Computed values

We ran HISS on GaS(001) surface (space group Pnnm) (10.9 Å thick film) and found that its EA is 3.73 eV.
We ran DFT (r2SCAN) on AuSbTe(110) surface (space group C2/c) (12.6 Å thick film) and found that its EA is 4.42 eV.
When Rb2LiRhBr6(11-20) surface (space group P-3m1) (10.9 Å thick film) is calculated with hybrid DFT (HSE06), the EA is 4.02 eV.
When ScTaCo2Bi2(110) surface (space group Pmn21) (7.7 Å thick film) is calculated with SG4, the EA is 3.61 eV.
When the (101) surface of CuAlSe2 (space group P42/m) (12.5 Å film) is calculated with PBEsol+D3(BJ), the EA is 3.63 eV.
When Lu2O3 (Ia-3) is measured, the electron affinity is 2 eV. When Lu2O3(0001) surface (space group R-3c) (4.9 Å thick film) is calculated with DFT (r2SCAN), the EA is 1.15 eV.
When HgGeSe(11-20) surface (space group P3m1) (3.9 Å thick film) is calculated with hybrid DFT (HSE06) (remark: doubtful: this k-mesh is coarse for a metal), the EA is 3.68 eV.
When the (001) surface of ScSbO4 (space group P21/c) (10.5 Å film) is calculated with hybrid DFT (HSE06), the EA is 4.04 eV.
We ran DFT (r2SCAN) on the (11-20) surface of MgCd3S2Se2 (space group R3m) (4.2 Å film) and found that its EA is 3.55 eV.
We ran DFT (LDA) on GaAl3PSb3(11-20) surface (space group R3m) (8.5 Å thick film) and found that its EA is 4.23 eV.
When the (11-20) surface of MgCdZnSe3 (space group P3m1) (6.2 Å film) is calculated with DFT (r2SCAN), the EA is 3.56 eV.
We ran PBEsol+D3(BJ) on a sheet of BSe (space group R3m) (1L) and found that its EA is 2.57 eV.
When RbKCdO2(110) surface (space group I4mm) (11.3 Å thick film) is calculated with DFT (PBEsol), the EA is 2.30 eV.
We ran r2SCAN+rVV10 on a neutral Se vacancy in a sheet of HgSe (32-atom cell) (remark: doubtful) and found that its EA is 4.22 eV.
We ran DFT (LDA) on the (010) surface of CsRbAuP (space group Ama2) (15.2 Å film) and found that its EA is 0.81 eV.
When LuBiO3(100) surface (space group Pnma) (9.1 Å thick film) is calculated with DFT (PBEsol), the EA is 3.36 eV.
We ran HSE12s+SOC on the (100) surface of GaAl4PAs4 (space group Imm2) (8.0 Å film) and found that its EA is 4.04 eV.
When Cd3S2Te(010) surface (space group Fdd2) (19.2 Å thick film) is calculated with DFT (r2SCAN), the EA is 4.39 eV.
When a (110) film of TiRhAs (roughly 8 angstroms thick, using the ordered phase's crystallographic axes) is calculated with DFT (LDA), the EA is 4.36 eV.
We ran r2SCAN+SOC on In4PAs3(110) surface (space group Pmn21) (8.3 Å thick film) and found that its EA is 4.10 eV.
When BaAu2GeTe4(010) surface (space group I222) (4.0 Å thick film) is calculated with hybrid DFT (HSE06), the EA is 3.64 eV.
We ran HISS on Ag2S3(100) surface (space group Fdd2) (12.0 Å thick film) and found that its EA is 4.08 eV.
We ran HSE03 on a sheet of SiTe2 (space group P21/c) (2-layer-thick film) and found that its EA is 3.71 eV.
When RbH2OF(010) surface (space group Pnma) (8.3 Å thick film) is calculated with hybrid DFT (HSE06), the EA is 0.87 eV.